{"formula": "C4H8AgN3S", "sg": "P21/m", "xc": "r2SCAN+rVV10", "average QTAIM atomic volume of Ag [Å³]": 22.6, "average QTAIM atomic volume of C [Å³]": 9.8, "average QTAIM atomic volume of N [Å³]": 15.5, "average QTAIM atomic volume of H [Å³]": 5.4, "average QTAIM atomic volume of S [Å³]": 26.4}